compound	case	method	remark	share of the named motion in the band [%]
amorphous SiO2 with 4.1 OH per nm²	band of the Si-O stretch of OH bonded to Si (mixed with the motion of the slab's own bonds; one mode per cell) at the reacting site after the step O-H* + (O)2HfCl2* → (O)3HfCl* + HCl (earlier: HfCl4 binds at O-H and loses Cl as HCl, then the grafted group loses Cl as HCl to another O-H), 1.5 nm² cell	r2SCAN+rVV10	one small patch, and a learned potential made the glass; the product may have lower forms	77